Simulation summary

We ran ωB97M-V without VV10//ωB97X-D3(BJ) on gaseous Y(NH2)(OiPr)2 (name: amidodiisopropoxoyttrium) (remark: not checked against measurements) and found that its mean static electronic polarizability is 20.1 Å³.